- tetragonal V2Co4PtGeSi4 (I4mm), at 2.5 GPa: SOGGA mean density of states in a window of roughly ±0.4 eV centred on EF 0.695 states/eV per atom, spin polarization near the Fermi level 7.96 %, highest spin magnetic moment among all atomic sites 0.429 μ_B
- tetragonal Fe7TlN2 (P4/mmm): HSE06 highest spin magnetic moment among all atomic sites 2.914 μ_B
- Al2GaP2As (Immm), at 10 GPa: HSE06 mean density of states in a window of roughly ±0.2 eV centred on EF 0.318 states/eV per atom
- monoclinic HfPt2S2Se4 (Cm): HSE06+D3 computed E_gap 1.35 eV
- TlGaCl6 (C2): rev-vdW-DF2 (remark: doubtful) hole conductivity effective mass (directional harmonic mean) 2.496 m0
- rhombohedral Ni2AgIn4 (R-3m): AM05 mean density of states in a window of roughly ±0.2 eV centred on EF 0.471 states/eV per atom
- Cs2YInI6 (P4/mmm): MACE-MPA-0 (machine-learned potential) (remark: without LO-TO splitting) ω_max(Γ) 165 1/cm
- Sn5OTe4 (R-3m): MACE-MPA-0 (machine-learned potential) (remark: without LO-TO splitting) ω_max(Γ) 184 1/cm
- tetragonal Au2InBi3 (P4/mmm): PET-OMAD-S (machine-learned potential) enthalpy of formation 0.04 eV per atom
- hexagonal Hf3Co2Cu3 (P-62m): SevenNet-0 (machine-learned potential) (remark: doubtful: it relaxed to a cell whose proportions differ from the given one's by over 8%; without LO-TO splitting) ω_max(Γ) 208 1/cm
- orthorhombic V2MoO8 (Cmm2), +0.75% uniaxial strain along [100]: GLLB-SC electron effective mass 1.08 m0
- Ta2O5 (Pmmn): WC computed E_gap 2.02 eV [experimental value: Ta2O5 (phase not stated): band gap = 3.9 eV]